- (010) orthorhombic nickel germanide surface, t_film = 5.1 Å: DFT (PBEsol) γ_surf 1.68 J/m²
- θ-Al2O3 in C2/m, (110) surface, 8.6 Å film: SevenNet-0+D3(BJ) (machine-learned potential) γ_surf 2.17 J/m²; vs expt.: Al2O3 (phase not stated): mean surface energy = 0.905 J/m² (face)
- (100) Hf2GaSi surface in Pmn21, No. 31, t_film = 5.6 Å: DFT (PBEsol) γ_surf 2.16 J/m²
- CsRbSiBrI5 in Imm2, (010) surface, 4.0 Å film: DFT-LDA (remark: doubtful: it includes the strain energy of another functional's geometry) γ_surf 0.17 J/m²
- (11-20) RbLaS2 surface in R-3m, No. 166, t_film = 8.5 Å: optB88-vdW γ_surf 0.77 J/m²
- Ru2GeSi in P21, (100) surface, 9.6 Å film: PET-OMat-S (machine-learned potential) γ_surf 1.78 J/m²
- (100) In5PAs4 surface in I-4m2, No. 119, t_film = 8.7 Å: DFT (PBE) γ_surf 0.46 J/m²
- (100) Ag2NiSn surface in Pmn21, No. 31, t_film = 9.1 Å: PW91 (remark: doubtful: it includes the strain energy of another functional's geometry) γ_surf 0.62 J/m²
- (010) SnGeS2 surface in Cm, No. 8, t_film = 5.8 Å: r2SCAN meta-GGA (remark: doubtful: it includes the strain energy of another functional's geometry) γ_surf 0.28 J/m²
- (100) NiCu2 surface in Immm, No. 71, t_film = 5.0 Å: r2SCAN meta-GGA (remark: doubtful: it includes the strain energy of another functional's geometry) γ_surf 2.09 J/m²
- (11-20) TiCrC2 surface in R-3m, No. 166, t_film = 4.4 Å: SevenNet-l3i5 (machine-learned potential) γ_surf 2.82 J/m²
- (110) TaTiC2 surface in P4/mmm, No. 123, t_film = 6.6 Å: r2SCAN meta-GGA (remark: doubtful: it includes the strain energy of another functional's geometry) γ_surf 1.69 J/m²
- (010) InGaAlP3 surface in Imm2, No. 44, t_film = 9.9 Å: DFT (PBEsol) γ_surf 0.85 J/m²
- PtSeTe in P3m1, (11-20) surface, 3.9 Å film: PET-MAD-S 1.6 (machine-learned potential) γ_surf 0.57 J/m²
- (11-20) TiAlO3 surface in R3c, No. 161, t_film = 9.8 Å: MACE-MPA-0 (machine-learned potential) γ_surf 1.20 J/m²
- MgO in F-43m, (110) surface, 6.5 Å film: DFT (PBE) γ_surf 1.31 J/m²; vs expt.: MgO (Fm-3m): surface energy = 1.2 J/m² (experimental)